First-principles data

Within r2SCAN meta-GGA, the (001) surface of zirconium (Zr) (Fm-3m) (t<sub>film</sub> = 11.3 Å) is found to have a surface energy γ of 1.49 J m-2. Measurements on Zr (α (hcp), P63/mmc) find a mean surface energy of 1.9 J/m².

The (101) surface of platinous oxide (PtO) (P4<sub>2</sub>/mmc) (t<sub>film</sub> = 8.0 Å) was studied in PET-OMat-S (machine-learned potential), where its surface energy γ equals 0.89 J m-2.

The (10-10) surface of IrMn<sub>3</sub> (P6<sub>3</sub>/mmc) (t<sub>film</sub> = 4.5 Å) was studied in WC (remark: doubtful: it includes the strain energy of another functional's geometry), where its surface energy γ equals 3.16 J m-2.

Within MACE-MPA-0 (machine-learned potential), the (110) surface of zinc blende gallium monoarsenide (F-43m) (t<sub>film</sub> = 14.2 Å) is found to have a surface energy γ of 0.57 J m-2. Measurements on it find a surface energy of 0.87 J/m² ((110) face, fracture energy, fracture experiments).

The (001) surface of epsilon-SnAg<sub>3</sub> (Pmmn) (t<sub>film</sub> = 5.3 Å) was studied in optB88-vdW, where its surface energy γ equals 0.83 J m-2.

Within optB88-vdW, the (001) surface of Mo<sub>2</sub>W<sub>5</sub> (C2/m) (t<sub>film</sub> = 10.5 Å) (remark: doubtful: it includes the strain energy of another functional's geometry) is found to have a surface energy γ of 3.62 J m-2.

The (100) surface of rutile SnO2 (P42/mnm) (11.9 Å film) was studied in PET-OMat-S (machine-learned potential), where its surface energy γ equals 1.11 J m-2.

The (0001) surface of ordered Hf<sub>0.2</sub>Zr<sub>0.8</sub>Se<sub>2</sub> (R-3m) (t<sub>film</sub> = 15.0 Å) was studied in PET-MAD-S 1.6 (machine-learned potential), where its surface energy γ equals 0.61 J m-2.